- cubic BN, point defect F_{N}, neutral: DFT-r2SCAN (remark: rough, as a distortion around the defect is nearly unstable) F self-force constant along the softest principal axis 4.5 eV/Å², intermediate principal value of the onsite force-constant tensor Φii of the fluorine atom 4.5 eV/Å², maximum principal value of the onsite force-constant tensor Φii of the fluorine atom 6.9 eV/Å²
- 3C-SiC (space group F-43m, no. 216), point defect F_{i}, charge -1: DFT-PBEsol diagonal element of the isotropic on-site force-constant matrix of F 14.0 eV/Å²